## InCu3O2 (space group No. 3)
DFT (PBE) results
minimum distance between any two atoms: 1.827 angstrom

## Hf6Al2CN (space group No. 12)
DFT (PBEsol) results
minimum distance between any two atoms: 2.223 angstrom

## SnGeSb2Te5 (space group No. 8)
DFT (PBE) results
minimum distance between any two atoms: 2.768 angstrom

## HfZr2MoC4 (space group No. 8)
DFT (PBE) results
minimum distance between any two atoms: 2.240 angstrom

## PtPdSe4 (space group No. 14)
DFT (PBEsol) results
minimum distance between any two atoms: 2.413 angstrom

## PtAu5 (space group No. 12)
DFT (PBE) results
minimum distance between any two atoms: 2.879 angstrom

## FeCoSi2 (space group P21)
DFT (PBEsol) results
minimum distance between any two atoms: 2.274 angstrom

## ordered Ge0.5Si0.5O2 (space group No. 13)
r2SCAN meta-GGA results
minimum distance between any two atoms: 1.759 angstrom